Simulation summary

1. BaCaPtAl (R3m): MS-B86bl (remark: doubtful: it includes the strain energy of another functional's geometry) enthalpy of formation -0.61 eV atom⁻¹
2. monoclinic RuWPt4Al8 (C2/m): PET-OMat-S (machine-learned potential) enthalpy of formation -0.76 eV atom⁻¹